Computed values

Q: What does r2SCAN give for a Zn atom (neighbours O at 1.84, 1.93 and 1.95 Å; nearest metal In at 3.05 Å; 2.24 Å from the defect) at an O vacancy (charge +2; the missing O was bonded to 2 In, 1 Ga and 1 Zn; nearest metals Zn at 2.2 Å, In at 2.5 Å, In at 2.6 Å, Ga at 3.0 Å and Ga at 3.3 Å) in InGaZnO4 (amorphous, low density, 5.53 g/cm³) (remark: not checked against measurements; a learned potential made the glass; includes a lasting rearrangement of the glass; without the cell's charged background, about 0.2 eV higher per unit of positive charge; with the core hole its sign may differ)?
A: The initial-state Zn 1s core-level binding energy shift relative to the Zn average in the defect-free film is 1.04 eV and the initial-state chemical shift of the Zn 1s XPS binding energy from the same atom's defect-free value is 1.01 eV.